Calculations on an Al_{Mg} center (site 1 of 2) in ordered Mg₀.₂₅Cd₀.₅Zn₀.₂₅O in Cm, #8 (sublattice concentration 1/4) with PBEsol+D3(BJ) (remark: doubtful: it includes the strain energy of another functional's geometry) yield a substitution energy of -0.81 eV.